Within PBEsol, pyrochlore calcium pyrotantalate (-0.75% isotropic strain within the (111) plane) is found to have a directional harmonic mean hole mass ⟨1/mh*⟩⁻¹ of 1.548 m_0, a strain energy of 1.765 meV/atom and an average in-plane normal stress (+ tensile, − compressive) of -2.641 GPa.
Ge3Si3N8 (space group Pm) was studied in PBE+D3, where its directional harmonic mean hole mass ⟨1/mh*⟩⁻¹ equals 1.273 m_0.
Within PBE+D3(BJ), Mg3Zn5O8 (space group P3m1) (+2% isotropic strain within the (11-20) plane) is found to have a directional harmonic mean hole mass ⟨1/mh*⟩⁻¹ of 0.819 m_0.
Within RPBE, BaB2S4 (space group Cc) (+2.4% biaxial strain in the (100) plane) is found to have a directional harmonic mean hole mass ⟨1/mh*⟩⁻¹ of 1.998 m_0.
Within GLLB-SC, ZrGeSi2O8 (space group C2) (-1.5% isotropic strain within the (100) plane) is found to have a directional harmonic mean hole mass ⟨1/mh*⟩⁻¹ of 3.837 m_0.
Within PW91, MgZnO2 (space group P3m1) is found to have a directional harmonic mean hole mass ⟨1/mh*⟩⁻¹ of 0.860 m_0.
Within TASK, Cd2Zn2S3Se (space group P3m1) is found to have a directional harmonic mean hole mass ⟨1/mh*⟩⁻¹ of 0.504 m_0.
Within PBE+D3(BJ), Bi4O4Cl3Br (space group Amm2) (+3% isotropic strain within the (001) plane) (remark: doubtful) is found to have a directional harmonic mean hole mass ⟨1/mh*⟩⁻¹ of 2.156 m_0.
lanthanum scandate (space group C2/m) (at 12 gigapascals) was studied in PBE (remark: doubtful), where its directional harmonic mean hole mass ⟨1/mh*⟩⁻¹ equals 2.442 m_0.
Within PBE, Al4P3As (space group Amm2) (in the unit cell of Ga4P3As) is found to have a directional harmonic mean hole mass ⟨1/mh*⟩⁻¹ of 0.306 m_0.
Li2CdSnS4 (space group Pmn21) (+1.5% isotropic strain within the (010) plane) was studied in PBEsol, where its directional harmonic mean hole mass ⟨1/mh*⟩⁻¹ equals 0.652 m_0.
Within PBE, orthorhombic sodium tetrafluoroborate (remark: doubtful) is found to have a directional harmonic mean hole mass ⟨1/mh*⟩⁻¹ of 6.950 m_0.
Within LDA, MgZnZr4O10 (space group Amm2) is found to have a directional harmonic mean hole mass ⟨1/mh*⟩⁻¹ of 3.193 m_0.
Within PBE, Cs2PtC2 (space group P-3m1) (+3% axial strain in the [0001] direction) (remark: doubtful) is found to have a directional harmonic mean hole mass ⟨1/mh*⟩⁻¹ of 0.505 m_0.
SnSi4C5 (space group Imm2) (+1% biaxial strain parallel to (001), zero out-of-plane strain) was studied in LDA, where its directional harmonic mean hole mass ⟨1/mh*⟩⁻¹ equals 0.596 m_0.
Within r²SCAN, Ca3SnI8 (space group P3m1) is found to have a directional harmonic mean hole mass ⟨1/mh*⟩⁻¹ of 2.321 m_0.